Simulation summary

GaAl3P4 (space group P-43m), Li on Ga's site, an ordered alloy | r2SCAN meta-GGA (remark: the spin is unsure; this charge state isn't settled) | m_loc(Li), q = 0, PAW-sphere projection 0.04 μB